Calculated properties

Task: estimate the PBE result for Hf₂Zr₂Al₃ (P6/mmm, hexagonal).
Answer: net magnetic moment 0.00 μB per atom

Task: estimate the r2SCAN result for Mo4CuAs4 (I4/m).
Answer: net magnetic moment 0.00 μB per atom

Task: estimate the r2SCAN+rVV10 result for Rb₅Nb₄VO₁₅ (P4, tetragonal).
Answer: net magnetic moment 0.00 μB per atom

Q: What does r2SCAN+U give for CoPdF₄ (P2₁/c, monoclinic)?
A: The net magnetic moment is 0.00 μB per atom.

Task: estimate the PBE result for lithium chromate (Fddd, orthorhombic).
Answer: net magnetic moment 0.00 μB per atom

Task: estimate the r2SCAN result for KLaPt₂S₆ (C2/m, monoclinic).
Answer: net magnetic moment 0.00 μB per atom

Task: estimate the r2SCAN result for Co3Se2 (C2) (remark: the magnetic order is undecided).
Answer: net magnetic moment 0.43 μB per atom

Task: estimate the r2SCAN+U result for CrMoCl₆ (P3̄1m, trigonal).
Answer: net magnetic moment 0.00 μB per atom

Task: estimate the PBE result for Sc2W3C5 (P63/mmc).
Answer: net magnetic moment 0.00 μB per atom

Task: estimate the r2SCAN result for Li5BiO4 (P-1).
Answer: net magnetic moment 0.00 μB per atom

Task: estimate the PBE result for Zr₂Al (P6/mmm, hexagonal).
Answer: net magnetic moment 0.00 μB per atom

Task: estimate the r2SCAN result for Ba₂TaO₃(BO₃) (Cmc2₁, orthorhombic).
Answer: net magnetic moment 0.00 μB per atom

Q: What does r2SCANh give for Ba₂PdH₄ (Pnma, orthorhombic)?
A: The net magnetic moment is 0.00 μB per atom.

Task: estimate the HSE06 result for Th₂AsON (I4̄m2, tetragonal).
Answer: net magnetic moment 0.00 μB per atom

Q: What does PBE give for Ag₂Ba₉As₂S₇ (R3m, rhombohedral)?
A: The net magnetic moment is 0.00 μB per atom.

Task: estimate the r2SCAN result for MgNi₃H (Pm3̄m, cubic).
Answer: net magnetic moment 0.16 μB per atom

Task: estimate the r2SCAN result for MnCo₂Pt₂ (C2/m, monoclinic).
Answer: net magnetic moment 1.69 μB per atom

Task: estimate the r2SCAN result for LaPd3Ga2 (P6/mmm).
Answer: net magnetic moment 0.00 μB per atom

Task: estimate the r2SCAN+rVV10 result for Pa₃O₅Cl₅ (Amm2, orthorhombic).
Answer: net magnetic moment 0.00 μB per atom

Task: estimate the r2SCAN result for Re₂BeSi₃ (I4₁md, tetragonal).
Answer: net magnetic moment 0.00 μB per atom

Q: What does r2SCAN+rVV10 give for barium titanium sulfide (Cmc2₁, orthorhombic)?
A: The net magnetic moment is 0.00 μB per atom.

Task: estimate the HSE06 result for lanthanum fluoride (Pmmn, orthorhombic).
Answer: net magnetic moment 0.00 μB per atom

Q: What does r2SCAN+rVV10 give for metaboric acid (P4₁, tetragonal)?
A: The net magnetic moment is 0.00 μB per atom.

Task: estimate the r2SCAN result for Mn₅PdSn₂ (P4/mmm, tetragonal) (remark: the magnetic order is undecided).
Answer: net magnetic moment 0.00 μB per atom